First-principles data

Calculations on a Zn-on-Hg substitution (Zn(Hg)) in tetragonal magnesium cadmium mercury telluride (MgCdHg2Te4) [No. 121] (1 out of 8) with DFT-PBEsol yield a substitutional energy of -0.5 eV.

Calculations on a Zn-on-Hg substitution (Zn(Hg)) in orthorhombic magnesium mercury selenide (Mg3HgSe4) [No. 31] (1 out of 4) with DFT-PBEsol yield a substitutional energy of -0.9 eV.

Calculations on an As-on-Ge substitution (As(Ge)) (site 1 of 5) in monoclinic Sn3Si3CGe5 [No. 8] (1 out of 15) with DFT-HSE06 yield a substitutional energy of 0.2 eV.

With DFT-PBEsol, we obtain for a Hg-on-Al substitution (Hg(Al)) (8-fold site) in tetragonal HfMnIr2Co2Al2 [No. 115] (1 out of 8) a substitutional energy of 3.0 eV.

With MACE-MPA-0 (machine-learned potential), we obtain for Au substituting for Cu in Ba4Mg2RhCu [P-6m2] (1 in 4) a substitutional energy of -1.5 eV.

With r2SCAN+D3(BJ), we obtain for an Al-on-Te substitution (Al(Te)) in monoclinic TeSe2 [No. 5] (1 out of 8) a substitutional energy of -1.3 eV.

With DFT-r2SCAN, we obtain for an Au-on-Cd substitution (Au(Cd)) (site 1 of 7) in trigonal Cd7HgSe7Te [No. 156] (1 out of 21) a substitutional energy of 2.4 eV.

Calculations on an Ag-on-In substitution (Ag(In)) in cubic Mg-Au-In compound MgAuIn [No. 216] (1 out of 16) with DFT-r2SCAN (remark: doubtful) yield a substitutional energy of 0.7 eV.